First-principles data

transition-state theory on r2SCAN+rVV10 gives the reaction O-[C3H9Si]* + MoCl5 → O-MoCl4* + [C3H9Si]Cl at a full inhibitor layer of (dimethylamino)trimethylsilane (bound by SiMe3(NMe2) + H* → SiC3H9* + C2H7N; 2.7 per nm²), less one molecule per cell, on a-Al2O3 (7.2 OH/nm²) (1.11 nm² cell, gas at 10 Pa) (remark: not checked against measurements; one patch of a glass that a learned potential made; the slab has a lower form; with estimated vibrations) a log10 of the pre-exponential factor for the reaction from the adsorbed state in s⁻¹ at 400 °C of 13.2 and a log10 of the rate constant from the adsorbed state in s⁻¹ at 400 °C of 0.7. transition-state theory on r2SCAN+rVV10 gives the reaction AsH3 → AsH2* + H* on chlorine-passivated Si0.5Ge0.5(100)-(2×1) surface with a single Cl on every dimer atom (1.22 nm² cell, gas at 10 Pa) (remark: this method missed its lab check on sticking probabilities; one random arrangement of the alloy; with estimated vibrations) a log10 of the pre-exponential factor for the reaction from the adsorbed state in s⁻¹ at 250 °C of 10.8 and a log10 of the rate constant from the adsorbed state in s⁻¹ at 250 °C of -4.1. transition-state theory on r2SCAN+rVV10 predicts that the reaction [C2F3O2]* + MoCl5 → Cl* + [C2F3O2]MoCl4* at a full inhibitor layer of CF3COOH (bound by CF3COOH → C2O2F3* + ½ H2; 5.6 per nm²), less one molecule per cell, on TiN (100), bare (1.78 nm² cell, gas at 10 Pa) (remark: not checked against measurements; from a constrained structure, not a true saddle; with estimated vibrations) has a log10 of the pre-exponential factor for the reaction from the adsorbed state in s⁻¹ at 400 °C of 10.8 and a log10 of the rate constant from the adsorbed state in s⁻¹ at 400 °C of -2.4. transition-state theory on r2SCAN+rVV10 gives the reaction [C6H17N2Si]* + Ta(NMe2)5 → NMe2* + [C6H17N2Si]Ta(NMe2)4* (Ta(NMe2)5 = pentakis(dimethylamido)tantalum) at a full inhibitor layer of bis(dimethylamino)dimethylsilane (bound by SiMe2(NMe2)2 → SiC6H17N2* + ½ H2; 1.9 per nm²) on bare Ru(0001) (1.57 nm² cell, gas at 10 Pa) (remark: not checked against measurements; from a constrained structure, not a true saddle; with estimated vibrations) a log10 of the pre-exponential factor for the reaction from the adsorbed state in s⁻¹ at 250 °C of 9.0 and a log10 of the rate constant from the adsorbed state in s⁻¹ at 250 °C of -22.0. transition-state theory on r2SCAN+rVV10 predicts that the reaction [C4H10O2Si]H* + MoO2Cl2 → [C4H10O2Si]MoO2Cl* + HCl at a full inhibitor layer of butyltrihydroxysilane (bound by Si(nBu)(OH)3 + H* → SiC4H11O2* + H2O; 2.8 per nm²), less one molecule per cell, on a-SiO2 (4.1 OH/nm²) (1.45 nm² cell, gas at 10 Pa) (remark: not checked against measurements; an unconfirmed saddle; one patch of a glass that a learned potential made; the slab has a lower form; with estimated vibrations) has a log10 of the pre-exponential factor for the reaction from the adsorbed state in s⁻¹ at 400 °C of 13.4 and a log10 of the rate constant from the adsorbed state in s⁻¹ at 400 °C of 7.9. transition-state theory on r2SCAN+rVV10 gives the reaction [CHO2]* + Hf(NMe2)4 → NMe2* + [CHO2]Hf(NMe2)3 (Hf(NMe2)4 = tetrakis(dimethylamido)hafnium) at a full inhibitor layer of HCOOH (bound by HCOOH + NH2* → CHO2* + NH3; 4.3 per nm²), less one molecule per cell, on a-Si3N4 surface bearing 4.3 NH2 groups and 4.3 NH groups per nm² (1.16 nm² cell, gas at 10 Pa) (remark: not checked against measurements; an unconfirmed saddle; its edge-sharing tetrahedra may be unusually reactive; one patch of a glass that a learned potential made; the slab has a lower form; with estimated vibrations) a log10 of the pre-exponential factor for the reaction from the adsorbed state in s⁻¹ at 250 °C of 13.1 and a log10 of the rate constant from the adsorbed state in s⁻¹ at 250 °C of 3.0. transition-state theory on r2SCAN+rVV10 predicts that the reaction Mo(MeCp)(CO)2(NO) → Mo(MeCp)(CO)2(NO)* (between the inhibitors; Mo(MeCp)(CO)2(NO) = dicarbonyl(methylcyclopentadienyl)(nitrosyl)molybdenum) at a full inhibitor layer of butanethiol (bound by BuSH → C4H9S* + ½ H2; 5.9 per nm²), less one molecule per cell, on clean (110) surface of molybdenum (1.54 nm² cell, gas at 10 Pa) (remark: not checked against measurements; from a constrained structure, not a true saddle; the inhibitors move aside, over an unknown barrier; the top may be a constrained point on the way into the layer; with estimated vibrations) has a log10 of the pre-exponential factor for the reaction from the adsorbed state in s⁻¹ at 250 °C of 12.1 and a log10 of the rate constant from the adsorbed state in s⁻¹ at 250 °C of 1.8. transition-state theory on r2SCAN+rVV10 gives the reaction Mo(NtBu)2(NMe2)2 → Mo(NtBu)2(NMe2)* + NMe2* (Mo(NtBu)2(NMe2)2 = bis(tert-butylimido)bis(dimethylamido)molybdenum) at a full inhibitor layer of aniline (bound by aniline → C6H6N* + ½ H2; 2.0 per nm²) on clean (110) surface of tungsten (1.48 nm² cell, gas at 10 Pa) (remark: not checked against measurements; an unconfirmed saddle; with estimated vibrations) a log10 of the pre-exponential factor for the reaction from the adsorbed state in s⁻¹ at 250 °C of 9.3 and a log10 of the rate constant from the adsorbed state in s⁻¹ at 250 °C of 0.0. transition-state theory on r2SCAN+rVV10 gives the reaction MoO2Cl2 → MoO2Cl* + Cl* at a full inhibitor layer of butylphosphonic acid (bound by BuPO3H2 + OH* → PC4H10O3* + H2O; 3.3 per nm²), less one molecule per cell, on a-HfO2 (6.7 OH/nm²) (1.19 nm² cell, gas at 10 Pa) (remark: not checked against measurements; one patch of a glass that a learned potential made; with estimated vibrations) a log10 of the pre-exponential factor for the reaction from the adsorbed state in s⁻¹ at 400 °C of 13.4 and a log10 of the rate constant from the adsorbed state in s⁻¹ at 400 °C of 10.6. transition-state theory on r2SCAN+rVV10 predicts that the reaction EtOH → OEt* + H* (by O-H scission; EtOH = ethanol) on amorphous TiO2 with 4.1 OH per nm² (1.46 nm² cell, gas at 10 Pa) (remark: this method missed its lab check on sticking probabilities; one patch of a glass that a learned potential made; the saddle may be that of another motion; with estimated vibrations) has a log10 of the pre-exponential factor for the reaction from the adsorbed state in s⁻¹ at 250 °C of 14.0 and a log10 of the rate constant from the adsorbed state in s⁻¹ at 250 °C of 7.6. transition-state theory on r2SCAN+rVV10 gives the reaction Ru(tmm)(CO)3 → Ru(tmm)(CO)2* + CO (Ru(tmm)(CO)3 = tricarbonyl(trimethylenemethane)ruthenium) at a full inhibitor layer of butylphosphonic acid (bound by BuPO3H2 + H* → PC4H10O3* + H2; 5.1 per nm²), less one molecule per cell, on Si(100)-(2×1), with one H on each dimer atom (1.18 nm² cell, gas at 10 Pa) (remark: not checked against measurements; from a constrained structure, not a true saddle; with estimated vibrations) a log10 of the pre-exponential factor for the reaction from the adsorbed state in s⁻¹ at 250 °C of 14.4 and a log10 of the rate constant from the adsorbed state in s⁻¹ at 250 °C of -44.7. transition-state theory on r2SCAN+rVV10 gives the reaction [C3H7Cl2Si]* + HfCp(NMe2)3 → NMe2* + [C3H7Cl2Si]Hf(C5H5)(NMe2)2* (HfCp(NMe2)3 = (cyclopentadienyl)tris(dimethylamido)hafnium) at a full inhibitor layer of trichloro(propyl)silane (bound by Si(nPr)Cl3 → SiC3H7Cl2* + Cl*; 2.0 per nm²) on clean (111) surface of copper (1.48 nm² cell, gas at 10 Pa) (remark: not checked against measurements; an unconfirmed saddle; with estimated vibrations) a log10 of the pre-exponential factor for the reaction from the adsorbed state in s⁻¹ at 250 °C of 12.7 and a log10 of the rate constant from the adsorbed state in s⁻¹ at 250 °C of -2.0. transition-state theory on r2SCAN+rVV10 gives the reaction Mo(NtBu)2(NMe2)2 → Mo(NtBu)2(NMe2)* + NMe2* (Mo(NtBu)2(NMe2)2 = bis(tert-butylimido)bis(dimethylamido)molybdenum) on amorphous WO3 with 4.1 × 10¹⁴ OH/cm² (model of W native oxide) (1.46 nm² cell, gas at 10 Pa) (remark: this method missed its lab check on sticking probabilities; a lower path may exist; one patch of a glass that a learned potential made; with estimated vibrations) a log10 of the pre-exponential factor for the reaction from the adsorbed state in s⁻¹ at 250 °C of 13.1 and a log10 of the rate constant from the adsorbed state in s⁻¹ at 250 °C of 8.3. transition-state theory on r2SCAN+rVV10 gives the reaction O-H* + MoO2Cl2 → O-MoOCl2(OH)* at a full inhibitor layer of ethanol (bound by EtOH + OH* → C2H5O* + H2O; 4.7 per nm²), less one molecule per cell, on a-Ta2O5 (4.7 OH/nm²) (1.27 nm² cell, gas at 10 Pa) (remark: not checked against measurements; one patch of a glass that a learned potential made; the slab has a lower form; with estimated vibrations) a log10 of the pre-exponential factor for the reaction from the adsorbed state in s⁻¹ at 400 °C of 13.2 and a log10 of the rate constant from the adsorbed state in s⁻¹ at 400 °C of 8.0.